Q: What does r2SCAN+rVV10 give for TeS2 (space group C2)?
A: The mean on site force constant (Te) is 103 N/m and the mean on site force constant (S) is 119 N/m.

Q: What does r2SCAN meta-GGA give for CsIO3 (space group R3m)?
A: The electron Frohlich coupling is 3.08, the electron polaron binding is 93 meV, the electron polaron mass is 1.3 m_e, the hole Frohlich coupling is 3.99, the hole polaron binding is 123 meV and the hole polaron mass is 3.0 m_e.

Q: What does r2SCAN+rVV10 give for Ba3In2P4 (space group C2/c)?
A: The mean on site force constant (Ba) is 61 N/m, the mean on site force constant (In) is 124 N/m and the mean on site force constant (P) is 102 N/m.

Task: estimate the r2SCAN meta-GGA result for AlAg₂BSe₄ (space group I-4).
Answer: thermal pressure at 300 K (a) 1.9 MPa/K, thermal pressure at 300 K (b) 1.9 MPa/K and thermal pressure at 300 K (c) 1.0 MPa/K

Task: estimate the r2SCAN meta-GGA result for alpha-AgGaO2 (space group R-3m) (at 600 K).
Answer: frequency below which heat is carried (50%) 98 cm-1 and frequency below which heat is carried (90%) 261 cm-1

Task: estimate the r2SCAN meta-GGA result for Cr₃RbS₃ (space group P6₃/m) (at T = 600 K).
Answer: lattice thermal conductivity within one 100 nm grain (a) 0.32 W/(m K), lattice thermal conductivity within one 100 nm grain (b) 0.32 W/(m K) and lattice thermal conductivity within one 100 nm grain (c) 3.4 W/(m K)

Q: What does r2SCAN+U and HSE06 give for usovite-type Cr₂CuCaBa₂F₁₄?
A: The highest polar longitudinal frequency is 626 cm-1.

Q: What does r2SCAN meta-GGA give for CaCO₃-IIIb?
A: The percent change of axes for 1 percent of volume (a) is 0.31, the percent change of axes for 1 percent of volume (b) is 0.15 and the percent change of axes for 1 percent of volume (c) is 0.27.

Task: estimate the r2SCAN meta-GGA result for Ga₂ZnSeS₃ (space group P1) (at T = 300 K).
Answer: cubic forces at classical thermal displacements percent of harmonic 18, four phonon percent of heat carrying phonons scattering 7 and tunnelling percent of conductivity 1

Q: What does r2SCAN+rVV10 give for Al₂Se₂S (space group I4₁md)?
A: The vibrational free energy (50 K) is 42 meV/atom, the vibrational free energy (100 K) is 39 meV/atom, the vibrational free energy (200 K) is 22 meV/atom, the vibrational free energy (298 K) is -4 meV/atom, the vibrational free energy (600 K) is -126 meV/atom and the vibrational free energy (1000 K) is -344 meV/atom.

Task: estimate the r2SCAN+rVV10 result for Ga₂Te₃ (space group Imm2) (at T = 600 K).
Answer: cubic forces at classical thermal displacements percent of harmonic 27, four phonon percent of heat carrying phonons scattering 22 and tunnelling percent of conductivity 4

Task: estimate the HSE06 + spin-orbit coupling result for CB electrons in GaCaGe (space group P6₃/mmc).
Answer: Seebeck coefficient at 900 K (doping 1e+18 per cm³) -43 μV/K, Seebeck coefficient at 900 K (doping 1e+19 per cm³) -43 μV/K, Seebeck coefficient at 900 K (doping 1e+20 per cm³) -44 μV/K and Seebeck coefficient at 900 K (doping 1e+21 per cm³) -45 μV/K

Task: estimate the r2SCAN meta-GGA result for ZnMgSeS (space group P3m1).
Answer: formation energy -1.24 eV per atom

Q: What does r2SCAN + spin-orbit coupling give for BiSb₃Te₃S₃ (space group Cm) (remark: The undoped crystal's own electrons and holes change the coefficient by 10 μV/K or more up to 10¹⁸ per cm³ at 300 K, up to 10¹⁹ at 600 K and up to 10¹⁹ at 900 K, and the second set's often at heavier doping and lower temperature too. Those values, of which some even have their sign reversed, hang on the gap, and on giving electrons and holes the same relaxation time. r2SCAN usually makes a gap too narrow. HSE06 gives these bands a gap of 0.27 eV)?
A: The undoped conductivity over relaxation time (best conducting, 300 K) is 0.067 ×10¹⁸ per Ω m s, the undoped conductivity over relaxation time (best conducting, 600 K) is 0.62 ×10¹⁸ per Ω m s, the undoped conductivity over relaxation time (best conducting, 900 K) is 1.9 ×10¹⁸ per Ω m s, the undoped conductivity over relaxation time (second, 300 K) is 0.045 ×10¹⁸ per Ω m s, the undoped conductivity over relaxation time (second, 600 K) is 0.42 ×10¹⁸ per Ω m s and the undoped conductivity over relaxation time (second, 900 K) is 1.3 ×10¹⁸ per Ω m s.

Q: What does r2SCAN meta-GGA give for Nb21S8 (space group I4/m)?
A: The rms displacement at 298 K (Nb, c) is 0.066 Å, the rms displacement at 298 K (Nb, perpendicular to c) is 0.064 Å, the rms displacement at 298 K (S, c) is 0.066 Å and the rms displacement at 298 K (S, perpendicular to c) is 0.067 Å.

Task: estimate the r2SCAN meta-GGA result for B8 AlP.
Answer: resistivity rise at 300 K 0.40 % per K, resistivity at 77 K 3.3 μΩ cm, resistivity of 8nm wire along best of three axes at 300 K 48 μΩ cm, current weighted mean free path at 300 K 14 nm, Drude lifetime at 300 K 15 fs and electronic thermal conductivity by Wiedemann Franz at 300 K 21 W/(m K)

Q: What does r2SCAN + spin-orbit coupling give for free holes in VCaF₇ (space group P2₁/m) (remark: The holes are so heavy that they may hop rather than move in bands, which the calculation assumes)?
A: The Seebeck coefficient at 300 K (doping 1e+18 per cm³) is 779 μV/K, the Seebeck coefficient at 300 K (doping 1e+19 per cm³) is 581 μV/K, the Seebeck coefficient at 300 K (doping 1e+20 per cm³) is 384 μV/K and the Seebeck coefficient at 300 K (doping 1e+21 per cm³) is 191 μV/K.

Task: estimate the r2SCAN meta-GGA result for InVO4 (space group Cmcm).
Answer: highest mode slope 1.6 cm-1/GPa, highest mode Gruneisen parameter 0.14, least Gruneisen parameter of modes from 50 cm-1 -1.1 and bulk modulus 81 GPa
Experimentally, it has a bulk modulus of 69 GPa (CrVO4-type).

Task: estimate the r2SCAN meta-GGA result for Y₆SeO₁₂ (space group R-3) (at T = 300 K).
Answer: median free path (heat carriers) 43 nm, median speed (heat carriers) 3.5 km/s and median lifetime (heat carriers) 12 ps

Q: What does r2SCAN and r2SCAN+rVV10 give for Cd₃Se₂S (space group Cc)?
A: The refractive indices for light polarised (along b) is 2.484, the refractive indices for light polarised (at θ = 63° from z and φ = 0° from x) is 2.485 and the refractive indices for light polarised (at θ = 27° from z and φ = 180° from x) is 2.485.

Task: estimate the HSE06 + spin-orbit coupling result for electrons in Ca12Al14O33 (space group I-4).
Answer: Seebeck coefficient at 600 K (doping 1e+18 per cm³) -501 μV/K, Seebeck coefficient at 600 K (doping 1e+19 per cm³) -305 μV/K and Seebeck coefficient at 600 K (doping 1e+20 per cm³) -129 μV/K

Task: estimate the r2SCAN meta-GGA result for MoW₆Nb (space group P4/mmm).
Answer: resistivity at 300 K (a) 5.8 μΩ cm and resistivity at 300 K (c) 6.0 μΩ cm

Q: What does r2SCAN + spin-orbit coupling give for free holes in Ca₅P₃F (space group P6₃/mcm)?
A: The highest power factor over relaxation time (300 K) is 2.1 ×10¹⁰ W/(m K² s), the highest power factor over relaxation time (600 K) is 5.7 ×10¹⁰ W/(m K² s) and the highest power factor over relaxation time (900 K) is 10 ×10¹⁰ W/(m K² s).

Q: What does r2SCAN meta-GGA give for MgGeP₂O₈ (space group C2/m) (at T = 600 K)?
A: The frequency below which heat is carried in 100 nm grains (50%) is 128 cm-1 and the frequency below which heat is carried in 100 nm grains (90%) is 360 cm-1.